{"compound": "MgO(111) after surface hydroxylation, with 13.1 OH/nm² in bridging positions", "system": "F atom (bonded to 3 Mg of the surface; accepting an H bond from O) of reacted CF2 (split into CHFO (with OH from the slab, with no bond to the surface) and F (on Mg)), coverage 1.09 per nm²", "method": "r2SCAN ΔSCF on r2SCAN+rVV10 geometries", "remark": "its lab check passed, but had no case like this; other products may be lower", "BE(F 1s) relative to E_vac of the surface prior to adsorption (single-line experimental calibration) [eV]": 688.74}
{"compound": "amorphous HfO2 on single-layer WSe2", "system": "added F atom (bonded to 3 W at 2.17 to 2.22 Å; 2.3 Å into the monolayer WSe2 from the interface) at a Se vacancy with added 2 F (charge 0; 1.3 Å into the monolayer WSe2 from the interface) in a stack", "method": "r2SCAN ΔSCF on HSE06+D3(BJ) geometries", "remark": "atoms' shifts narrowly missed their lab check; one small model of the interface", "F 1s BE with respect to the VBM of monolayer WSe2 (calibrated to one measured peak) [eV]": 685.72}
{"compound": "bare anatase TiO2(101)", "system": "F atom (bonded to Mo; F-Mo 1.83 Å; one of 2 alike) of intact adsorbed MoF6, coverage 0.86 per nm²", "method": "PBEsol ΔSCF on r2SCAN+rVV10 geometries", "remark": "its lab check passed, but had no case like this; at best metastable, as a reacted form is lower", "BE(F 1s) relative to E_vac of the surface prior to adsorption (single-line experimental calibration) [eV]": 690.65}
{"compound": "bare monoclinic-phase HfO2 (001) substrate", "system": "F atom (bonded to C, and to Hf of the surface; F-C 1.48 Å, F-surface Hf 2.35 Å) of intact adsorbed hexafluorobutadiene, coverage 0.95 per nm²", "method": "r2SCAN ΔSCF on r2SCAN+rVV10 geometries", "remark": "its lab check passed, but had no case like this; the surface is metastable, as it has a lower form; at best metastable, as a reacted form is lower; a bond of the surface opens", "BE(F 1s) relative to E_vac of the surface prior to adsorption (single-line experimental calibration) [eV]": 692.45}
{"compound": "wurtzite ZnO(10-10) face after fluorination to 11.9 F atoms per nm²", "system": "surface F atom (bonded to 3 Zn; 3.0 Å below the adsorbate-free surface's top heavy atom; one of 2 alike) beside reacted HCl (split into Cl (on Zn) and H (on O)), coverage 0.75 per nm²", "method": "PBEsol ΔSCF on r2SCAN+rVV10 geometries", "remark": "its lab check passed, but had no case like this; the surface is metastable, as it has a lower form; other products may be lower", "BE(F 1s) relative to E_vac of the surface prior to adsorption (single-line experimental calibration) [eV]": 691.02}
{"compound": "Si(100)-(2×1), with one NH2 and one H on each dimer, and every NH2 on the same side of the row", "system": "F atom (bonded to Si; 0.1 Å above the adsorbate-free surface's top heavy atom; one of 3 alike) of intact adsorbed SiF4, coverage 0.85 per nm²", "method": "r2SCAN ΔSCF on r2SCAN+rVV10 geometries", "remark": "its lab check passed, but had no case like this", "BE(F 1s) relative to E_vac of the surface prior to adsorption (single-line experimental calibration) [eV]": 690.74}
{"compound": "adsorbate-free Ta(110)", "system": "F atom (bonded to 3 Ta of the surface) of reacted SiF4 (split into F3Si (on Ta) and F (on Ta)), coverage 0.81 per nm²", "method": "PBEsol ΔSCF on r2SCAN+rVV10 geometries", "remark": "its lab check passed, but had no case like this; other products may be lower", "F 1s core-level binding energy relative to E_F (calibrated against one experimental peak) [eV]": 685.45}
{"compound": "AlN(0001) with H2O adsorbed on a quarter of the first-layer Al atoms and OH on all the others", "system": "F atom (no bond to the surface; accepting 3 H bonds from O) of reacted HF (split into F (with no bond to the surface) and H (on O)), coverage 1.00 per nm²", "method": "PBEsol ΔSCF on r2SCAN+rVV10 geometries", "remark": "its lab check passed, but had no case like this; the slab has an unscreened polarization field; the surface is metastable, as it has a lower form; the slab's own field lowers the top's lines by roughly 0.55 eV against the substrate's; other products may be lower", "BE(F 1s) relative to E_vac of the surface prior to adsorption (single-line experimental calibration) [eV]": 689.30}